r²SCAN predicts that amorphous titanium-niobium-zirconium-silicon (49 at.% Ti, 29 at.% Nb, 9 at.% Zr and 13 at.% Si) (remark: a learned potential made the glass; the density missed its lab check) has an elastic modulus (E) of 91.284 GPa, a mean coordination by solid-angle shells of 12.237 and a mean bond length by solid-angle shells of 2.933 Å.

r²SCAN gives the 189Os Mössbauer spectrum of Li8O6Os in P-1, No. 2 an electric quadrupole interaction parameter eQV_zz for osmium of 17.72 mm/s, an EFG Vzz (Os) of 24.9 ×10²¹ V/m² and a quadrupole asymmetry parameter for osmium of 0.45.

r²SCAN predicts that Na2NiO2 in Cmc21, No. 36 has a Kurtz–Perry effective second-harmonic generation coefficient dKP of 1.99 pm/V, a maximum SHG coefficient d for parallel pump and harmonic polarizations of 3.44 pm/V and a Miller's rule coefficient Δ of 0.075 pm/V.

r²SCAN + SOC gives Fe2NiRh in Pmmm, No. 47 an orbital moment per Fe atom (M ∥ a) of 0.063 μB, an orbital moment per Rh atom (M ∥ a) of 0.057 μB, an orbital moment μL of Fe for b-axis magnetisation of 0.059 μB, an orbital moment μL of Ni for b-axis magnetisation of 0.062 μB and an orbital moment μL of Rh for b-axis magnetisation of 0.055 μB.

r²SCAN + SOC predicts that Sn3O4 in P42/mbc has an undoped Seebeck coefficient at 900 K in the density-of-states scattering model of -1011 μV K⁻¹.

r²SCAN + SOC predicts that NiRh2Sb in P4/mmm, No. 123 has a magnetocrystalline anisotropy energy per unit volume of -0.39 MJ/m³ and a MCA energy of -0.14 meV per magnetic atom.

r²SCAN with HSE06 band edges gives Ca on La's site in La2MgPtO6 in P21/c (in the growth that favours it most) (remark: further charges may be stable) a formation energy in the 0 charge state with the Fermi level at the valence band maximum of 0.91 eV and a formation energy in the -1 charge state with the Fermi level at the valence band maximum of 1.53 eV.

r²SCAN gives Ca2IrPd3Sb4 in P-4m2, No. 115 an EFG Vzz (Ir) of -8.37 ×10²¹ V/m² and a quadrupole asymmetry parameter for iridium of 0.00.

r²SCAN predicts that Mg2ZnO3 in Cmc21 has a Fröhlich coupling constant α for holes of 4.09.

r²SCAN+rVV10 with HSE06 band edges gives a film of RbCaF3(100) [Pm-3m] on Bi12GeO20(100) [I23] a valence band offset (RbCaF3 relative to Bi12GeO20) of -2.43 eV and a conduction band offset (RbCaF3 relative to Bi12GeO20) of 3.07 eV.

r²SCAN + SOC predicts that ScMn4Al8 in I4/mmm has an orbital moment μL of Mn for spins parallel to the c axis of 0.020 μB and an orbital moment per Mn atom (M ∥ a) of 0.015 μB.

r²SCAN predicts that MnPt2Zn in P4/mmm, No. 123 has an EFG Vzz (Pt) of 16.5 ×10²¹ V/m² and a quadrupole asymmetry parameter for platinum of 0.61.

r²SCAN + SOC predicts that GaMn3Zr2 in R-3m, No. 166 has a magnetocrystalline anisotropy energy per unit volume of 0.45 MJ/m³ and a MCA energy of 0.095 meV per magnetic atom.

HSE06 + SOC predicts that holes in SrBi2O6 in P63/mcm has a max. power factor/τ (T = 300 K) of 12 ×10¹⁰ W/(m K² s), a max. power factor/τ (T = 600 K) of 24 ×10¹⁰ W/(m K² s) and a max. power factor/τ (T = 900 K) of 29 ×10¹⁰ W/(m K² s).

r²SCAN predicts that TaPd3Pt4 in I4/mmm has an EFG Vzz (Pt) of -7.12 ×10²¹ V/m² and a quadrupole asymmetry parameter for platinum of 0.16.

r²SCAN predicts that La3Pt5Si in Imma, No. 74 has an EFG Vzz (Si) of 0.39 ×10²¹ V/m² and a quadrupole asymmetry parameter for silicon of 0.35.

r²SCAN+U+rVV10 shifted to the HSE06 gap predicts that Cl6Fe in P-1, No. 2 has a refractive index at a wavelength of 589 nm of 2.57 and a Δn at 589 nm of 1.787.

r²SCAN gives Ba6Si2Sb in Immm an electron population outside the atomic regions per formula unit of 0.31.

r²SCAN+rVV10 gives ClIrTe2 in R3m, No. 160 an EFG Vzz (Ir) of 18.6 ×10²¹ V/m², a quadrupole asymmetry parameter for iridium of 0.00, a magnitude of e²qQ/h at the Ir site of 367 MHz and a highest nuclear quadrupole resonance frequency of iridium of 184 MHz.

HSE gives BaCs2NpO6 in Fm-3m, No. 225 a calculated Eg of 0.36 eV.

r²SCAN + SOC gives Al4Cr2Sc in I4/mmm, No. 139 a magnetocrystalline anisotropy energy per unit volume of -0.34 MJ/m³ and a MCA energy of -0.12 meV per magnetic atom.

r²SCAN gives GePd in P63/mmc, No. 194 a VLT (10 nm film) of 29 %.

HSE06 + SOC predicts that SnSiSe4 in P-42c has a relaxation-time-normalized electrical conductivity of the undoped crystal at 600 K of 6.8e-05 ×10¹⁸ per Ω m s.

r²SCAN predicts that CaB2O4 in Pbcn (at 300 K) has a κL along a in a single 100 nm grain of 2.6 W/(m·K) and a single-grain lattice thermal conductivity κl (b axis, 100 nm grain) of 9.2 W/(m·K).